[PBEsol on HSE06 geometries] sapphire (aluminum oxide), interstitial tungsten atom (Wᵢ), charge +2, spin 1, about S6 symmetry, nucleus: Al with 6 O at 1.81 to 2.00 Å, 2.89 Å from the atom with the most spin, mean of 6 alike (remark: the isotropic part lacks core polarization): isotropic hyperfine parameter a for ²⁷Al = 7.33 MHz, ²⁷Al anisotropic hyperfine constant b (A∥ = a + 2b) = 0.72 MHz
[DD-PBE0 on HSE06 geometries] 2H-aluminum nitride, sodium incorporated on the aluminum sublattice (Na_Al), charge 0, spin 1, about Cs symmetry, nucleus: Al with 4 N at 1.87 to 1.89 Å, 1.89 Å from the atom with the most spin, mean of 2 alike (remark: the isotropic part lacks core polarization): isotropic hyperfine parameter a for ²⁷Al = -13.8 MHz, ²⁷Al anisotropic hyperfine constant b (A∥ = a + 2b) = 0.47 MHz